Calculated properties

When L12 AuCu3 [Pm-3m] is calculated with PBEsol, the mean density of states in a window of roughly ±0.2 eV centred on EF is 0.262 states/eV per atom and the average electron speed at the Fermi level is 8.518 10⁵ m/s.
We ran HISS+SOC on a (100)-oriented ZrIrSi surface [Pnma, orthorhombic] (thickness t = 6.5 Å) and found that its mean density of states in a window of roughly ±0.2 eV centred on EF is 0.490 states/eV per atom.
When TiWP2 [P-3m1, trigonal] is calculated with r2SCAN+SOC, the mean density of states in a window of roughly ±0.2 eV centred on EF is 0.386 states/eV per atom and the average electron speed at the Fermi level is 3.136 10⁵ m/s.
When β-USi2 [P6/mmm, hexagonal] is calculated with mTASK, the mean density of states in a window of roughly ±0.2 eV centred on EF is 1.181 states/eV per atom, the average electron speed at the Fermi level is 2.730 10⁵ m/s, the spin polarisation in the vicinity of the Fermi level is 49.08 % and the highest spin magnetic moment among all atomic sites is 2.220 Bohr magnetons.
When a (10-10)-oriented slab of SrLa2Cu6 (approximately 13 Å in thickness, {11-20}-oriented in the parent hexagonal frame, nickel in place of the outermost copper) is calculated with r2SCAN, the mean density of states in a window of roughly ±0.2 eV centred on EF is 0.434 states/eV per atom.
We ran HISS on CoPtNi2 [I-4m2] and found that its mean density of states in a window of roughly ±0.2 eV centred on EF is 0.423 states/eV per atom, its spin polarisation in the vicinity of the Fermi level is -58.64 % and its highest spin magnetic moment among all atomic sites is 2.352 Bohr magnetons.
When Y3Zn2Ga [P4/mmm] is calculated with r2SCAN, the mean density of states in a window of roughly ±0.2 eV centred on EF is 0.742 states/eV per atom.
When MgLaAgSi2 [I-4m2, tetragonal] is calculated with LDA, the mean density of states in a window of roughly ±0.2 eV centred on EF is 0.449 states/eV per atom.
We ran HSEsol on a (100)-oriented Ti4Nb2CN5 surface [C2/m, monoclinic] (thickness t = 4.5 Å) (remark: doubtful) and found that its mean density of states in a window of roughly ±0.2 eV centred on EF is 0.316 states/eV per atom.
When a (001)-oriented Pd6Au5In surface [Immm, orthorhombic] (thickness t = 18.7 Å) is calculated with r2SCAN (remark: doubtful), the mean density of states in a window of roughly ±0.2 eV centred on EF is 0.413 states/eV per atom.
We ran HSEsol on a (11-20)-oriented ordered Hf0.5Ti0.5Ni surface [R-3m, rhombohedral] (thickness t = 6.2 Å) and found that its mean density of states in a window of roughly ±0.2 eV centred on EF is 0.628 states/eV per atom.
When a (11-20)-oriented TiW6 surface [R-3, rhombohedral] (thickness t = 5.9 Å) is calculated with optB88-vdW, the mean density of states in a window of roughly ±0.2 eV centred on EF is 1.156 states/eV per atom.
We ran HSE06 on the (010) surface of Co2PtNi3 [Amm2] (3.9 Å film) (remark: doubtful: the run may have ended in a false, metastable or unconverged electronic or spin state) and found that its mean density of states in a window of roughly ±0.2 eV centred on EF is 0.222 states/eV per atom, its spin polarisation in the vicinity of the Fermi level is 16.43 % and its highest spin magnetic moment among all atomic sites is 2.316 Bohr magnetons.
When the (10-10) surface of YNi4Ga2Al [R-3m] (5.8 Å film) is calculated with r2SCAN (remark: doubtful), the mean density of states in a window of roughly ±0.2 eV centred on EF is 0.701 states/eV per atom.
We ran PBEsol on the (10-10) surface of La6AlTe2 [P-62m] (22.4 Å film) and found that its mean density of states in a window of roughly ±0.2 eV centred on EF is 1.321 states/eV per atom.
When a (101)-oriented Hf2PdH2 surface [I4/mmm, tetragonal] (thickness t = 12.2 Å) is calculated with rMS-RPBEl, the mean density of states in a window of roughly ±0.2 eV centred on EF is 0.589 states/eV per atom.
We ran HSE06 on the (100) surface of AuCu5 [Cmmm] (5.5 Å film) and found that its mean density of states in a window of roughly ±0.2 eV centred on EF is 0.303 states/eV per atom.
We ran TM on a (100)-oriented InGa2Sn surface [P4/nmm, tetragonal] (thickness t = 4.9 Å) (remark: doubtful) and found that its mean density of states in a window of roughly ±0.2 eV centred on EF is 0.563 states/eV per atom.
When ZnAl3 [C2/m, monoclinic] is calculated with r2SCAN, the mean density of states in a window of roughly ±0.2 eV centred on EF is 0.338 states/eV per atom, the average electron speed at the Fermi level is 11.57 10⁵ m/s, the shear modulus (VRH average) is 37.87 GPa, the Hill Young's modulus EH is 99.79 GPa, the Poisson's ratio from the Hill-averaged bulk and shear moduli is 0.318 and the speed of sound (longitudinal, polycrystalline) is 6.034 km s⁻¹.
We ran EV93 on a (100)-oriented Cu5In surface [Cmmm, orthorhombic] (thickness t = 5.7 Å) and found that its mean density of states in a window of roughly ±0.2 eV centred on EF is 0.341 states/eV per atom.
We ran HSE06 on the (001) surface of CoSe2 [Fd-3m] (7.2 Å film) and found that its mean density of states in a window of roughly ±0.2 eV centred on EF is 0.413 states/eV per atom.
We ran LDA on Rh5Zn [P4/mmm, tetragonal] and found that its mean density of states in a window of roughly ±0.2 eV centred on EF is 1.261 states/eV per atom.
When a (100)-oriented ordered In0.6Ga0.4Te0.6Se0.4 surface [I4/mmm, tetragonal] (thickness t = 4.2 Å) is calculated with r2SCAN (remark: doubtful), the mean density of states in a window of roughly ±0.2 eV centred on EF is 0.330 states/eV per atom.
We ran r2SCAN on a (100)-oriented Zr3SiN surface [Cmcm, orthorhombic] (thickness t = 5.1 Å) and found that its mean density of states in a window of roughly ±0.2 eV centred on EF is 0.722 states/eV per atom.
We ran HSE12s on a (100)-oriented LaPtPdAl2 surface [P4/nmm, tetragonal] (thickness t = 6.5 Å) and found that its mean density of states in a window of roughly ±0.2 eV centred on EF is 0.512 states/eV per atom.
When a (010)-oriented CaRh2B2 surface [Fddd, orthorhombic] (thickness t = 6.9 Å) is calculated with HSE06, the mean density of states in a window of roughly ±0.2 eV centred on EF is 0.299 states/eV per atom.
When the (110) surface of ScRhCuAl [F-43m] (10.9 Å film) is calculated with r2SCAN, the mean density of states in a window of roughly ±0.2 eV centred on EF is 0.568 states/eV per atom.
We ran HSE06 on a (110)-oriented Cu5P2 surface [Ibam, orthorhombic] (thickness t = 10.2 Å) and found that its mean density of states in a window of roughly ±0.2 eV centred on EF is 0.316 states/eV per atom.
We ran PBEsol on a sheet of HfTiSe2Te2 [Cm] (3 layers) and found that its mean density of states in a window of roughly ±0.2 eV centred on EF is 0.248 states/eV per atom.
We ran vdW-DF2 on a (010)-oriented TiCoSi surface [P21/m, monoclinic] (thickness t = 3.6 Å) and found that its mean density of states in a window of roughly ±0.2 eV centred on EF is 0.921 states/eV per atom, its spin polarisation in the vicinity of the Fermi level is -5.10 % and its highest spin magnetic moment among all atomic sites is 0.369 Bohr magnetons.
When BaSrPdAg [F-43m, cubic] is calculated with r2SCAN, the mean density of states in a window of roughly ±0.2 eV centred on EF is 0.560 states/eV per atom and the average electron speed at the Fermi level is 5.431 10⁵ m/s.
When the (010) surface of YScMn2CSi2 [Cm] (5.5 Å film) is calculated with r2SCAN, the mean density of states in a window of roughly ±0.2 eV centred on EF is 0.499 states/eV per atom, the spin polarisation in the vicinity of the Fermi level is 10.80 % and the highest spin magnetic moment among all atomic sites is 2.866 Bohr magnetons.